Simulation summary

Task: estimate the r2SCAN meta-GGA result for Zn3Ga2 (R-3m).
Answer: zinc 3d density of states at the Fermi energy per eV per zinc atom 0.005, gallium 4s density of states at the Fermi energy per eV per gallium atom 0.080 and gallium 4p density of states at the Fermi energy per eV per gallium atom 0.20

Task: estimate the r2SCAN meta-GGA result for Pd9GaSb2 (P4/mmm).
Answer: palladium 4d density of states at the Fermi energy per eV per palladium atom 0.25, gallium 4s density of states at the Fermi energy per eV per gallium atom 0.050, gallium 4p density of states at the Fermi energy per eV per gallium atom 0.16, antimony 5s density of states at the Fermi energy per eV per antimony atom 0.053 and antimony 5p density of states at the Fermi energy per eV per antimony atom 0.50

Q: What does r2SCAN+U give for Ni3FeSn2(PO4)6 (R3)?
A: The nickel 3d density of states at the Fermi energy per eV per nickel atom is 0.76, the iron 3d density of states at the Fermi energy per eV per iron atom is 0.028, the tin 5s density of states at the Fermi energy per eV per tin atom is 0.003, the tin 5p density of states at the Fermi energy per eV per tin atom is 0.005, the phosphorus 3p density of states at the Fermi energy per eV per phosphorus atom is 0.008 and the oxygen 2p density of states at the Fermi energy per eV per oxygen atom is 0.27.

Q: What does r2SCAN meta-GGA give for Y6SbAs2P3 (C2/m)?
A: The yttrium 4d density of states at the Fermi energy per eV per yttrium atom is 0.10, the antimony 5s density of states at the Fermi energy per eV per antimony atom is 0.00, the antimony 5p density of states at the Fermi energy per eV per antimony atom is 0.14, the arsenic 4s density of states at the Fermi energy per eV per arsenic atom is 0.00, the arsenic 4p density of states at the Fermi energy per eV per arsenic atom is 0.076 and the phosphorus 3p density of states at the Fermi energy per eV per phosphorus atom is 0.063.

Q: What does r2SCAN meta-GGA give for Fe2NbGa (P4/mmm)?
A: The iron 3d density of states at the Fermi energy per eV per iron atom is 0.35, the niobium 4d density of states at the Fermi energy per eV per niobium atom is 0.37, the gallium 4s density of states at the Fermi energy per eV per gallium atom is 0.009 and the gallium 4p density of states at the Fermi energy per eV per gallium atom is 0.079.

Q: What does r2SCAN meta-GGA give for ScCu5Zn7 (Imm2)?
A: The scandium 3d density of states at the Fermi energy per eV per scandium atom is 1.65, the copper 3d density of states at the Fermi energy per eV per copper atom is 0.10 and the zinc 3d density of states at the Fermi energy per eV per zinc atom is 0.009.

Q: What does r2SCAN meta-GGA give for YPd4Sn6 (I-42m)?
A: The yttrium 4d density of states at the Fermi energy per eV per yttrium atom is 0.67, the palladium 4d density of states at the Fermi energy per eV per palladium atom is 0.26, the tin 5s density of states at the Fermi energy per eV per tin atom is 0.15 and the tin 5p density of states at the Fermi energy per eV per tin atom is 0.40.

Q: What does r2SCAN meta-GGA give for Y3In (P63/mmc)?
A: The yttrium 4d density of states at the Fermi energy per eV per yttrium atom is 0.86, the indium 5s density of states at the Fermi energy per eV per indium atom is 0.016 and the indium 5p density of states at the Fermi energy per eV per indium atom is 0.20.